DFT results

At the RPBE level, a neutral vacancy on the In sublattice in ordered In0.5Al1.5O3 (R3, No. 146) (40-atom cell) shows a net spin magnetization integrated over the cell of 3 μB and a highest spin magnetic moment among all atomic sites of 0.423 μB.
At the LDA level, F incorporated on the O sublattice in ZrO2 (Ccce, No. 68) (under +1.5% of biaxial strain in the (110) plane, 25% F) (remark: doubtful) shows a net spin magnetization integrated over the cell of 0.000 μB and a highest spin magnetic moment among all atomic sites of 0.000 μB.
According to HSE06, a neutral Al-on-Se antisite defect in ordered AlSe0.5S0.5 (P-6m2, No. 187) (32-atom cell) (remark: doubtful) has a net spin magnetization integrated over the cell of 1 μB.
At the PBEsol level, Ti incorporated on the Sc sublattice in ScInAl2O6 (R3, No. 146) (1 in 4) shows a net spin magnetization integrated over the cell of 0.936 μB and a highest spin magnetic moment among all atomic sites of 0.755 μB.
At the LDA level, a neutral vacancy on the Sc sublattice in ScBiAl2O6 (R3, No. 146) (40-atom cell) (remark: doubtful: the moment doesn't fit the electron count, so bands are partly filled on this k-mesh) shows a net spin magnetization integrated over the cell of 0.824 μB and a highest spin magnetic moment among all atomic sites of 0.075 μB.
At the PBEsol level, a Ga substitutional in hexagonal diamond (C) (1 in 72) (remark: doubtful) shows a net spin magnetization integrated over the cell of 0.106 μB and a highest spin magnetic moment among all atomic sites of 0.009 μB.
At the PBEsol level, Ga incorporated on the Zn sublattice in LN-type ZnTiO3 (1 in 8) (remark: doubtful) shows a net spin magnetization integrated over the cell of 0.001 μB and a highest spin magnetic moment among all atomic sites of 0.000 μB.
According to r2SCAN+D3(BJ), a neutral vacancy on the Br sublattice in tetragonal BiOBr (24-atom cell) (remark: doubtful: the moment doesn't fit the electron count, so bands are partly filled on this k-mesh) has a net spin magnetization integrated over the cell of 0.777 μB and a highest spin magnetic moment among all atomic sites of 0.052 μB.
At the optB88-vdW level, Sb substituting for Pb in Pb2HfTiO6 (P4mm) (1 in 8) (remark: doubtful: the moment doesn't fit the electron count, so bands are partly filled on this k-mesh) shows a net spin magnetization integrated over the cell of 0.706 μB and a highest spin magnetic moment among all atomic sites of 0.184 μB.
According to optB88-vdW, a neutral vacancy on the O sublattice (next to 1 Se and 2 V) in VSeO4 (P21/c, No. 14) (48-atom cell) has a net spin magnetization integrated over the cell of 8 μB and a highest spin magnetic moment among all atomic sites of 0.994 μB.
At the r2SCAN level, S incorporated on the As sublattice in chalcopyrite BeSiAs2 (I-42d, No. 122) (1 in 16) (remark: doubtful) shows a net spin magnetization integrated over the cell of 0.416 μB and a highest spin magnetic moment among all atomic sites of 0.042 μB.
According to LDA, Nb incorporated on the Sn sublattice (next to 6 Se) in ordered SnS0.5Se1.5 (P-3m1, No. 164) (25% Nb) (remark: doubtful) has a net spin magnetization integrated over the cell of 0.094 μB and a highest spin magnetic moment among all atomic sites of 0.058 μB.
At the r2SCAN level, a neutral vacancy on the Al sublattice (site 4 of 4) in ordered In0.25Ga0.25Al0.5N (Cm, No. 8) (32-atom cell) (remark: doubtful) shows a net spin magnetization integrated over the cell of 2.982 μB.
At the r2SCAN+rVV10 level, Ti incorporated on the In sublattice in YScInN3 (Imm2, No. 44) (under -1% of biaxial strain in the (100) plane, 1 in 5) (remark: doubtful: the moment doesn't fit the electron count, so bands are partly filled on this k-mesh) shows a net spin magnetization integrated over the cell of 0.703 μB and a highest spin magnetic moment among all atomic sites of 0.338 μB.
According to r2SCAN, neutral interstitial Sc in ScAl2N3 (P63mc, No. 186) (48-atom cell) has a net spin magnetization integrated over the cell of 1 μB.
According to PBEsol, Cd incorporated on the Ga sublattice in ordered Ga0.5Al1.5O3 (R3, No. 146) (1 in 4) has a net spin magnetization integrated over the cell of 1 μB and a highest spin magnetic moment among all atomic sites of 0.092 μB.